DFT results

| compound | system | method | remark | magnitude of the difference between its faces' vacuum levels [eV] |
|---|---|---|---|---|
| vacuum-separated Hf₀.₅Zr₀.₅O₂ (110) slab containing 8 cation planes and constructed from the non-centrosymmetric orthorhombic structure (space group Pca2_1) | polar c axis, layer-by-layer Hf/Zr ordering, 3 adsorbed NH₃ per face per 37 Å² surface unit cell | PBEsol on r²SCAN+rVV10 geometries | not checked against measurements; some molecules are loosely bound and turn easily; sensitive to the arrangement of H | 0.01 |
| freestanding HfO₂ thin film with (111) surfaces and 5 cation layers derived from the cubic P4̄3m structure | 2 O replaced by NH on each surface per 44 Å² cell | LDA on r²SCAN+rVV10 geometries | not checked against measurements; the film left that phase as it relaxed, and what it became depends on the search; sensitive to the arrangement of H | 1.79 |
| vacuum-separated ZrO₂ (110) slab containing 8 cation planes and constructed from the non-centrosymmetric orthorhombic structure (space group Pca2_1) | polar along c, each face carrying 3 H₂O per 37 Å² surface cell | r²SCAN on r²SCAN+rVV10 geometries | not checked against measurements; sensitive to the arrangement of H | 0.01 |